Computed values

According to r2SCAN shifted to the HSE06 gap, Pb13O10Br6 (C2/c, no. 15) has a n(0) of 2.24, an electronic contribution to the dielectric constant of 5.00, a n(589 nm) of 2.35, a static electronic birefringence of 0.045, a birefringence at 589 nm of 0.046 and an Abbe number of 14. At the r2SCAN shifted to the HSE06 gap level, LiBa2GaO4 (P21/m) shows a n(0) of 1.86, an electronic contribution to the dielectric constant of 3.45, a n(589 nm) of 1.89, a static electronic birefringence of 0.057, a birefringence at 589 nm of 0.062 and an Abbe number of 40. When FeMnSiO4 (Pnma) is measured, the refractive index is 1.85 (olivine, at 589 nm, greatest principal value). According to r2SCAN+U shifted to the HSE06 gap, knebelite (FeMnSiO4) has a n(0) of 1.81, an electronic contribution to the dielectric constant of 3.27, a n(589 nm) of 1.84, a static electronic birefringence of 0.026, a birefringence at 589 nm of 0.028 and an Abbe number of 39. According to r2SCAN+rVV10 shifted to the HSE06 gap, SbN2F5 (Immm, no. 71) has a n(0) of 1.42, an electronic contribution to the dielectric constant of 2.02, a n(589 nm) of 1.43, a static electronic birefringence of 0.101, a birefringence at 589 nm of 0.105 and an Abbe number of 71. At the r2SCAN shifted to the HSE06 gap level, antimony sulfate (Sb2(SO4)3) (R-3, no. 148) shows a n(0) of 1.71, an electronic contribution to the dielectric constant of 2.93, a n(589 nm) of 1.74, a static electronic birefringence of 0.071, a birefringence at 589 nm of 0.078 and an Abbe number of 37. At the r2SCAN shifted to the HSE06 gap level, NaLiCa2F6 (R3) shows a n(0) of 1.40, an electronic contribution to the dielectric constant of 1.97, a n(589 nm) of 1.41, a static electronic birefringence of 0.006, a birefringence at 589 nm of 0.006 and an Abbe number of 100. At the r2SCAN+rVV10 shifted to the HSE06 gap level, C11H20PPd (P-1, no. 2) shows a n(0) of 1.86, an electronic contribution to the dielectric constant of 3.45, a n(589 nm) of 1.93, a static electronic birefringence of 0.235, a birefringence at 589 nm of 0.312 and an Abbe number of 14. According to r2SCAN+U shifted to the HSE06 gap, Mn2ErO5 (Pbam, no. 55) has a n(0) of 2.26, an electronic contribution to the dielectric constant of 5.11, a n(589 nm) of 2.36, a static electronic birefringence of 0.173, a birefringence at 589 nm of 0.187 and an Abbe number of 17. At the r2SCAN+rVV10 shifted to the HSE06 gap level, URbCs2S4 (P2/m, no. 10) shows a n(0) of 2.10, an electronic contribution to the dielectric constant of 4.41, a n(589 nm) of 2.24, a static electronic birefringence of 0.203, a birefringence at 589 nm of 0.274 and a threshold energy for direct absorption of 1 per micrometer of 2.54 eV. At the r2SCAN shifted to the HSE06 gap level, HgBaO2 (P6_322, no. 182) shows a n(0) of 1.99, an electronic contribution to the dielectric constant of 3.98, a n(589 nm) of 2.05, a static electronic birefringence of 0.176, a birefringence at 589 nm of 0.201 and an Abbe number of 25. At the r2SCAN shifted to the HSE06 gap with spin–orbit coupling level, zirconium tetraiodide (ZrI4) (C2/c, no. 15) shows a n(0) of 2.37, an electronic contribution to the dielectric constant of 5.60, a n(589 nm) of 2.67, a static electronic birefringence of 0.071, a birefringence at 589 nm of 0.101 and a threshold energy for direct absorption of 1 per micrometer of 2.47 eV. At the r2SCAN+rVV10 shifted to the HSE06 gap level, KCuPu2Te4 (Cmcm) shows a n(0) of 2.89, an electronic contribution to the dielectric constant of 8.37, a n(589 nm) of 2.96, a static electronic birefringence of 0.206, a birefringence at 589 nm of 0.160 and a threshold energy for direct absorption of 1 per micrometer of 1.46 eV.